Computed values

* tetragonal HfV2WO10 [P4], neutral point defect O_i, 28-atom cell, from the pure elements: r²SCAN formation energy 0.4 eV
* monoclinic YCuAs2 [C2/m], point defect Al_As (4-fold site), 1 in 16: PET-OMat-S (machine-learned potential) (remark: doubtful: the cells may differ in a second way, such as a distortion that only some of them made, so their differences needn't come from the stated change) substitution energy 1.7 eV
* orthorhombic Ti3AlCu12 [Fmm2]: GGA-PBEsol formation energy -0.1 eV per atom
* tetragonal Ca2Ni3ZnSi4 [P-4m2], neutral point defect V_Si (site 2 of 3), 30-atom cell, from the pure elements: GGA-PBEsol formation energy 2.3 eV
* tetragonal Nb8Ir [I4/mmm], (100) facet, 19.4 Å film: GGA-PBEsol density of states within about 0.2 eV of the Fermi level 0.931 states/eV per atom
* tetragonal ordered W0.5Mo0.5 [P4/nmm], neutral point defect V_W (site 1 of 2), 32-atom cell, W-rich: r²SCAN (remark: doubtful) formation energy 3.5 eV
* tetragonal ordered LaAs0.5Sb0.5 [P4/mmm], (110) facet, 9.4 Å film: r²SCAN electron affinity 3.8 eV
* tetragonal Ti3Pt5 [P4/mmm], neutral point defect V_Pt (next to 2 Pt and 8 Ti), 32-atom cell: LDA density of states within about 0.4 eV of the Fermi level 0.585 states/eV per atom